DFT results

monoclinic AlCo3Ge2Ti2W [Pm] / DFT (LDA) (remark: doubtful: it includes the strain energy of another functional's geometry) / energy of mixing from Ti2WCo3Ge3 and Ti2WCo3Al3 in the Amm2 structure: 20.39 meV/atom